Y2FeCrO6 (P2_1/c) by r²SCAN+U => nearest-neighbour Cr–O distance 1.98 Å, nearest-neighbour Fe–O distance 2.01 Å, nearest-neighbour Y–O distance 2.23 Å
Mo2Sb2O11 (R-3m) by r²SCAN+rVV10 => nearest-neighbour Mo–O distance 1.70 Å, nearest-neighbour Sb–O distance 1.89 Å
La2Zn3Sn (Fmmm) by DFT-r2SCAN => NN Zn–Zn separation 2.54 Å, nearest-neighbour Zn–Sn distance 2.72 Å, nearest-neighbour La–Zn distance 3.23 Å, nearest-neighbour La–Sn distance 3.35 Å
NbCuGeSi (P4/nmm) by DFT-r2SCAN => nearest-neighbour Cu–Si distance 2.39 Å, NN Ge–Ge separation 2.57 Å, nearest-neighbour Nb–Si distance 2.69 Å
Na2(NH3)3BC3N3 (Cmc2_1) by r²SCAN+rVV10 => nearest-neighbour N–H distance 1.02 Å, nearest-neighbour C–N distance 1.17 Å, nearest-neighbour B–C distance 1.50 Å, nearest-neighbour Na–N distance 2.39 Å
Y3Ga5SiO14 (P3) by DFT-r2SCAN => nearest-neighbour Si–O distance 1.62 Å, nearest-neighbour Ga–O distance 1.79 Å, nearest-neighbour Y–O distance 2.20 Å
Cs2CuH3 (P6_3/mmc) by r²SCAN+rVV10 => nearest-neighbour Cu–H distance 1.58 Å, nearest-neighbour Cs–H distance 2.92 Å
Y3IrGa3Si2 (P-62m) by DFT-r2SCAN => nearest-neighbour Ir–Ga distance 2.65 Å, nearest-neighbour Ga–Si distance 2.70 Å, nearest-neighbour Y–Ir distance 2.85 Å
Na2MnTi2Te6 (C2/m) by r²SCAN+rVV10 => nearest-neighbour Ti–Te distance 2.77 Å, nearest-neighbour Mn–Te distance 2.81 Å, nearest-neighbour Na–Te distance 3.15 Å
NbMn3Pt12 (P4/mmm) by DFT-r2SCAN => nearest-neighbour Mn–Pt distance 2.73 Å, NN Pt–Pt separation 2.76 Å, nearest-neighbour Nb–Pt distance 2.77 Å
Rb2YF5 (Pnma) by DFT-r2SCAN => nearest-neighbour Y–F distance 2.18 Å, nearest-neighbour Rb–F distance 2.75 Å
BaRhPtIn2 (P4/nmm) by DFT-r2SCAN => nearest-neighbour Rh–In distance 2.67 Å, nearest-neighbour Pt–In distance 2.74 Å, nearest-neighbour Ba–Rh distance 3.46 Å
Sr2Pd3AgGa4 (P-4m2) by DFT-r2SCAN => nearest-neighbour Pd–Ga distance 2.52 Å, nearest-neighbour Ag–Ga distance 2.58 Å, nearest-neighbour Sr–Pd distance 3.38 Å
Rb2Mg3I8 (C2/m) by r²SCAN+rVV10 => nearest-neighbour Mg–I distance 2.88 Å, nearest-neighbour Rb–I distance 3.57 Å
In3CrZr3S8 (P2_1/m) by DFT-r2SCAN => nearest-neighbour Cr–S distance 2.46 Å, nearest-neighbour Zr–S distance 2.56 Å, nearest-neighbour In–S distance 2.99 Å
Sc5Al3C4 (P4/mbm) by DFT-r2SCAN => nearest-neighbour Al–C distance 2.01 Å, nearest-neighbour Sc–C distance 2.27 Å, nearest-neighbour Sc–Al distance 2.95 Å
Y6Se5S (C2/m) by DFT-r2SCAN => nearest-neighbour Y–S distance 2.66 Å, nearest-neighbour Y–Se distance 2.87 Å
ScMgZn3 (Cmcm) by DFT-r2SCAN => NN Zn–Zn separation 2.47 Å, nearest-neighbour Mg–Zn distance 2.83 Å, nearest-neighbour Sc–Zn distance 2.94 Å
SrCu4P3 (P4/mmm) by DFT-r2SCAN => NN P–P separation 2.30 Å, nearest-neighbour Cu–P distance 2.40 Å, nearest-neighbour Sr–P distance 3.10 Å
Rb2TiF8 (C2/m) by DFT-r2SCAN => NN F–F separation 1.41 Å, nearest-neighbour Ti–F distance 1.86 Å, nearest-neighbour Rb–F distance 2.77 Å
FeTaTe5 (Cmcm) by r²SCAN+rVV10 => nearest-neighbour Fe–Te distance 2.60 Å, nearest-neighbour Ta–Te distance 2.80 Å
Mg6Ag5Bi (Immm) by DFT-r2SCAN => nearest-neighbour Mg–Ag distance 2.81 Å, nearest-neighbour Mg–Bi distance 3.03 Å
NbVNiPt (Pmmm) by DFT-r2SCAN => nearest-neighbour Nb–V distance 2.66 Å, nearest-neighbour Ni–Pt distance 2.66 Å
CsCrPuO6 (Imma) by DFT-r2SCAN => nearest-neighbour Cr–O distance 1.79 Å, nearest-neighbour Pu–O distance 1.95 Å, nearest-neighbour Cs–O distance 3.15 Å
Ti3Ni2RhGa3 (P-62m) by DFT-r2SCAN => nearest-neighbour Ni–Ga distance 2.48 Å, nearest-neighbour Rh–Ga distance 2.56 Å, nearest-neighbour Ti–Ni distance 2.65 Å
Mg2Ni (I4/mmm) by DFT-r2SCAN => nearest-neighbour Mg–Ni distance 2.63 Å
C24H24N10O8Zn (P-1) by r²SCAN+rVV10 => nearest-neighbour O–H distance 0.97 Å, nearest-neighbour C–H distance 1.08 Å, nearest-neighbour O–N distance 1.24 Å, nearest-neighbour C–N distance 1.29 Å, NN C–C separation 1.38 Å, nearest-neighbour Zn–O distance 2.09 Å
SrIrZn (Imma) by DFT-r2SCAN => nearest-neighbour Ir–Zn distance 2.72 Å, nearest-neighbour Sr–Ir distance 3.08 Å
Ba2PdUO6 (C2/m) by DFT-r2SCAN => nearest-neighbour U–O distance 1.99 Å, nearest-neighbour Pd–O distance 2.02 Å, nearest-neighbour Ba–O distance 2.63 Å
TlNpTaO6 (Imma) by DFT-r2SCAN => nearest-neighbour Ta–O distance 1.96 Å, nearest-neighbour Np–O distance 2.04 Å, nearest-neighbour Tl–O distance 2.72 Å
Hg2RhF8 (P-1) by DFT-r2SCAN => nearest-neighbour Rh–F distance 1.88 Å, nearest-neighbour Hg–F distance 2.23 Å
TiAgIn2 (P4/mmm) by DFT-r2SCAN => nearest-neighbour Ag–In distance 2.98 Å, nearest-neighbour Ti–In distance 2.98 Å